Crystal	Case	Theory	Remark	Number of the slab's bonds left broken between the atoms that remain, after relaxing	Number of new bonds in the slab between the atoms that remain, after relaxing
amorphous Si₃N₄ with NH₂ and NH (rearranged configuration)	one impact of a neutral 25 eV Ne atom, incident along the normal, aimed at a point 0.1 Å from the highest Si atom, on a line that passes 0.60 Å from H 0.7 Å above the top and 0.66 Å from N at the top, slab at 0 K	RPBE molecular dynamics	not checked against measurements; one trajectory, not a mean; a learned potential made the glass	3	3
Mo(110), with half a layer of O in threefold hollows (2×1)	one impact of a neutral 50 eV Ar atom, incident along the normal, aimed at a point 0.1 Å from the highest atom, which is O, on a line that passes 0.10 Å from O 1.1 Å above the top and 1.65 Å from Mo at the top, slab at 0 K	r2SCAN molecular dynamics	not checked against measurements; one trajectory, not a mean	18	22